At the HSE06 + one-dimensional multiphonon theory level, C on Si's site next to Ti on Si's site in beta-Si3N4 (P63/m) (net spin 1 μB at charge -1 and 0 μB at charge -2, in a metastable form at charge -1) (remark: the spin is unsure; a lower electronic state was found; depends on where the coupling is taken; such values missed their lab check badly, and real capture can be far faster) shows a direct multiphonon capture cross-section at 300 K (electron capture at charge -1) of 3.3e-19 cm², a direct multiphonon capture cross-section at 150 K (electron capture at charge -1) of 2.7e-20 cm², a direct multiphonon capture cross-section at 450 K (electron capture at charge -1) of 1.6e-18 cm², a direct multiphonon capture coefficient at 300 K (electron capture at charge -1) of 4.6e-12 cm³/s and an activation energy of the capture cross-section near 300 K (electron capture at charge -1) of 0.10 eV.
According to DD-r²SCAN + one-dimensional multiphonon theory with HSE06 coupling, interstitial Cu in α-Al2O3 (R-3c) (net spin 0 μB at charge +1 and 1 μB at charge 0) (remark: one charge is never the lowest (negative U); from an extrapolated curve; other routes probably dominate; near or past the s-wave limit, so it only shows fast capture; such values missed their lab check badly, and real capture can be far faster) has a direct multiphonon capture cross-section at 300 K (electron capture at charge +1) of 1.2e-13 cm².
According to HISS + one-dimensional multiphonon theory with HSE06 coupling, a nearest-neighbor Va_O–In_Zn pair in B4 ZnO (N↑ − N↓ equivalent to 1 μB at q = +2 and 0 μB at q = +1) (remark: one charge is never the lowest (negative U); the pair isn't bound at some charges; other routes probably dominate; such values missed their lab check badly, and real capture can be far faster) has a direct multiphonon capture cross-section at 300 K (electron capture at charge +2) of 1.3e-17 cm².
At the HISS + one-dimensional multiphonon theory with HSE06 coupling level, C on Si's site next to Cl on C's site in 4H-SiC (P63mc) (on the hexagonal site of C and the quasi-cubic site of Si, net spin 0 μB at charge +1 and 1 μB at charge 0) (remark: near or past the s-wave limit, so it only shows fast capture; such values missed their lab check badly, and real capture can be far faster) shows a direct multiphonon capture cross-section at 300 K (electron capture at charge +1) of 5.3e-13 cm².
At the DD-r²SCAN + one-dimensional multiphonon theory with HSE06 coupling level, the Ni_Cd defect in cubic CdTe (N↑ − N↓ equivalent to 2 μB at q = 0 and 1 μB at q = -1) (remark: other routes probably dominate; depends on where the coupling is taken; such values missed their lab check badly, and real capture can be far faster) shows a direct multiphonon capture cross-section at 300 K (electron capture at charge 0) of 7e-23 cm².
At the HISS + one-dimensional multiphonon theory with HSE06 coupling level, a nearest-neighbor Si_Ga–Li_Zn pair in InGaZnO4 (P2/m) (ordered-cation model, N↑ − N↓ equivalent to 1 μB at q = +1 and 0 μB at q = 0) (remark: from an extrapolated curve; such values missed their lab check badly, and real capture can be far faster) shows a direct multiphonon capture cross-section at 300 K (hole capture at charge 0) of 6.3e-17 cm².
According to r²SCAN + one-dimensional multiphonon theory with HSE06 coupling, a nearest-neighbor H_i–Va_Ga pair in beta-Ga2O3 (4-coordinate Ga site, mean Ga–O bond length 1.84 Å, spin-only moments 2 μB (charge +2) and 1 μB (charge +1)) (remark: the same atoms are lower as another defect; one vibration describes it poorly; from an extrapolated curve; other routes probably dominate; such values missed their lab check badly, and real capture can be far faster) has a direct multiphonon capture cross-section at 300 K (electron capture at charge +2) of 2.7e-16 cm².
At the DD-r²SCAN + one-dimensional multiphonon theory with HSE06 coupling level, a nearest-neighbor Va_As–Ga_As pair in ZB GaAs (total spin moment of 1 μB in the -2 charge state and 0 μB in the -3 charge state, with a metastable structure in the -2 charge state) (remark: one charge is never the lowest (negative U); the same atoms are lower as another defect; such values missed their lab check badly, and real capture can be far faster) shows a direct multiphonon capture cross-section at 300 K (electron capture at charge -2) of 3.5e-19 cm².
According to HSE06 + one-dimensional multiphonon theory, the Ge_La defect in hexagonal La2O3 (P-3m1) (N↑ − N↓ equivalent to 0 μB at q = +1 and 1 μB at q = 0) (remark: one charge is never the lowest (negative U); the host also self-traps holes; such values missed their lab check badly, and real capture can be far faster) has a direct multiphonon capture cross-section at 300 K (hole capture at charge 0) of 1.6e-22 cm², a direct multiphonon capture cross-section at 150 K (hole capture at charge 0) of 1.9e-24 cm², a direct multiphonon capture cross-section at 450 K (hole capture at charge 0) of 6e-21 cm², a direct multiphonon capture coefficient at 300 K (hole capture at charge 0) of 1.2e-15 cm³/s and an activation energy of the capture cross-section near 300 K (hole capture at charge 0) of 0.22 eV.
According to HSE06 + one-dimensional multiphonon theory, Sc on Ti's site in anatase TiO2 (I41/amd) (net spin 1 μB at charge 0 and 0 μB at charge -1) (remark: the same atoms are lower as another defect; the host also self-traps holes; from an extrapolated curve; near or past the s-wave limit, so it only shows fast capture; such values missed their lab check badly, and real capture can be far faster) has a direct multiphonon capture cross-section at 300 K (hole capture at charge -1) of 1.7e-14 cm², a direct multiphonon capture cross-section at 150 K (hole capture at charge -1) of 2.8e-14 cm², a direct multiphonon capture cross-section at 450 K (hole capture at charge -1) of 1.3e-14 cm², a direct multiphonon capture coefficient at 300 K (hole capture at charge -1) of 1.6e-07 cm³/s and an activation energy of the capture cross-section near 300 K (hole capture at charge -1) of -0.02 eV.
At the r²SCAN + one-dimensional multiphonon theory with HSE06 coupling level, interstitial Fe in monoclinic HfO2 (P21/c) (net spin 4 μB at charge +2 and 3 μB at charge +1) (remark: the spin is unsure; a lower electronic state was found; from an extrapolated curve; other routes probably dominate; depends on where the coupling is taken; such values missed their lab check badly, and real capture can be far faster) shows a direct multiphonon capture cross-section at 300 K (electron capture at charge +2) of 1.6e-21 cm².
According to r²SCAN + one-dimensional multiphonon theory with HSE06 coupling, the N_O defect in HfZrO4 (Pc) (2Hf+1Zr-coordinated O site (mean 2.11 Å), net spin polarization 1 μB in the +2 charge state and 0 μB in the +1 charge state, +2 state taken in its metastable configuration) (remark: the host also self-traps holes; other routes probably dominate; such values missed their lab check badly, and real capture can be far faster) has a direct multiphonon capture cross-section at 300 K (hole capture at charge +1) of 1.1e-18 cm².